{"compound": "LiPb2RhO6", "space_group": "P2_1/c, monoclinic", "method": "r2SCAN", "mean Bader atomic volume of lithium [Å^3]": 3.1, "mean Bader atomic volume of lead [Å^3]": 15.1, "mean Bader atomic volume of rhodium [Å^3]": 10.7, "mean Bader atomic volume of oxygen [Å^3]": 12.2}